First-principles data

Compound; Space group; Case; Theory; Remark; Result
zinc blende iron mononitride; F-43m, No. 216; (110) surface plane, 10.3 Å film; PBEsol; doubtful; surface energy 1.71 J/m2
Ta3NbC4; P-6m2; -; r2SCAN; doubtful; density of states within about 0.4 eV of the Fermi level 0.379 states/eV per atom
ordered Al1.5In4.5S7; Pm, No. 6; -; PBEsol; -; "density 4.656 g/cm³; mean distance to the nearest neighbour 2.501 Å; lattice constant a 9.075 Å; lattice constant b 3.705 Å; lattice constant c 17.04 Å; β of the conventional cell 103.3 °"
LiLaSb2; P4/nmm; Ba substituting for La, 1 in 8; RPBE; doubtful: it includes the strain energy of another functional's geometry; substitution energy 0.86 eV
Zr4CN3; R-3m; -; PBE; -; "lattice constant a 3.273 Å; lattice constant c 32.04 Å"
BiSbTe3; -; Bi_Te (q = 0) center (next to 2 Bi and 1 Sb) in a sheet, 20-atom cell; PBE+D3(BJ); doubtful; "net spin moment of the cell 0.050 μB; largest spin moment on one atom 0.007 μB"
Hf2Zr2Se3S5; -; 2D sheet; PBEsol; -; electron affinity 5.26 eV
HfSeTe; P-3m1; sheet, 4 layers; PBE+D3(BJ); -; density of states within about 0.2 eV of the Fermi level 0.214 states/eV per atom
CaF2-type PtGa2; -; Pt_i (q = 0) center, 24-atom cell, Pt-rich; TPSS; doubtful: it includes the strain energy of another functional's geometry; formation energy -0.61 eV
ordered Mg0.4Zn0.6S; R3m, No. 160; (11-20) surface plane, 7.7 Å film; HSEsol; -; ionization energy 6.93 eV
CoNiSi4; R-3m, No. 166; (11-20) surface plane, 7.5 Å film; PBE; -; work function 5.07 eV
TiCu2; Cmcm, No. 63; (001) surface plane, 4.4 Å film; PBEsol; -; surface energy 1.81 J/m2